Computed values

Q: What does hybrid DFT (HSE06) give for Pb$_{7}$SnS$_{6}$Se$_{2}$ in C2/m (-1% biaxial strain in the (100) plane)?
A: The longest distance from Se to its first shell of neighbours is 3.060 Å and the strain normal to the (100) plane is 0.987 %.

Q: What does hybrid DFT (HSE06) give for K2Se5 in C2/m (at 4 GPa)?
A: The longest distance from Se to its first shell of neighbours is 2.623 Å and the change in volume is -14.03 %.

Task: estimate the DFT (r2SCAN) result for CaBiSe$_{2}$Br in C2/m (-1.5% biaxial strain in the (001) plane).
Answer: longest distance from Se to its first shell of neighbours 3.142 Å and strain normal to the (001) plane 0.902 %

Task: estimate the DFT (r2SCAN) result for Ge$_{7}$Se$_{6}$Te in C2/m (at 6 GPa).
Answer: longest distance from Se to its first shell of neighbours 2.779 Å and change in volume -8.126 %

Q: What does DFT-PBEsol give for BiSbTe$_{2}$Se$_{2}$ in Cm (remark: doubtful: the cell's symmetry or starting geometry may have kept it from a lower structure)?
A: The longest distance from Se to its first shell of neighbours is 2.947 Å.

Q: What does DFT (r2SCAN) give for La$_{8}$Pt$_{2}$Se$_{2}$TeS$_{3}$ in C2/m (-2.25% biaxial strain in the (100) plane)?
A: The longest distance from Se to its first shell of neighbours is 3.125 Å and the strain normal to the (100) plane is 1.171 %.

Task: estimate the r2SCAN+D3(BJ) result for WMo3S6Se2 in Imm2 (at 1 GPa).
Answer: longest distance from Se to its first shell of neighbours 2.520 Å and change in volume -2.013 %

Task: estimate the DFT (r2SCAN) result for Al$_{2}$Se$_{3}$ in Pna2$_{1}$ (at 3 GPa).
Answer: longest distance from Se to its first shell of neighbours 2.741 Å and change in volume -5.540 %

Q: What does DFT (r2SCAN) give for CoSe$_{2}$ in C2/m (at 9 GPa)?
A: The longest distance from Se to its first shell of neighbours is 2.506 Å and the change in volume is -7.281 %.

Q: What does DFT (r2SCAN) give for Pb2Sn2SeS3 in Cmmm (+1% uniaxial strain along [001])?
A: The longest distance from Se to its first shell of neighbours is 3.019 Å and the mean transverse strain is -0.310 %.

Task: estimate the DFT (r2SCAN) result for Y3GaSe2 in Immm.
Answer: longest distance from Se to its first shell of neighbours 2.936 Å

Task: estimate the r2SCAN+D3(BJ) result for Hf3Ti2S5Se5 in Cm (-3% biaxial strain in the (010) plane).
Answer: longest distance from Se to its first shell of neighbours 2.670 Å and strain normal to the (010) plane 0.917 %

Q: What does r2SCAN+rVV10 give for Sn$_{4}$S$_{3}$Se in Amm2 (at 3 GPa)?
A: The longest distance from Se to its first shell of neighbours is 2.921 Å and the change in volume is -6.354 %.

Task: estimate the DFT (r2SCAN) result for Cd$_{6}$SnS$_{3}$Se$_{4}$ in Cm (+2% biaxial strain in the (001) plane).
Answer: longest distance from Se to its first shell of neighbours 3.017 Å and strain normal to the (001) plane -1.666 %

Task: estimate the DFT-PBEsol result for VSnS3Se in Ima2 (-1% biaxial strain in the (001) plane).
Answer: longest distance from Se to its first shell of neighbours 2.931 Å and strain normal to the (001) plane 0.456 %

Task: estimate the DFT (r2SCAN) result for In$_{2}$Se in Pnnm (at 4 GPa).
Answer: longest distance from Se to its first shell of neighbours 3.082 Å and change in volume -9.402 %